{"formula": "amorphous phase of GeSe", "case": "reaction Ge-Ge + H2O → Ge-OH + H-Ge of one molecule with one Ge-Ge bond, at one 2.65 Å bond picked for a low transition state, with the attacked Ge bonded to 2 Se and 2 Ge, and the leaving Ge to 2 Se and 2 Ge at angles of 99°, 108° and 140° to the bond, with the molecule beside it, before it reacts", "xc": "r2SCAN+rVV10", "remark": "a learned potential made the glass", "partial charge of the attacked germanium from Bader analysis [e]": 0.47, "Bader charge q(Ge) of the leaving atom [e]": 0.40, "atoms-in-molecules (AIM) net charge of the molecule's oxygen [e]": -1.27, "net atomic charge of the transferred H from Bader analysis [e]": 0.60}